First-principles data

HSEsol run on trigonal RaBaTi2Se6 (No. 156) finished: average volume per atom = 26 Å3/atom
r²SCAN+U run on monoclinic Li2FeSiO4 (lithium iron silicate) (No. 11) finished: formation energy per atom = -2.4 eV/atom
DFT-PBE run on cubic GaHf4Se8 (No. 216) finished: formation energy per atom = -1.1 eV/atom
DFT-PBE run on cubic spinel cobalt ferrite finished: magnetic moment = 0.7 μB per atom [lab value: saturation moment per atom 0.529 μB (spinel)]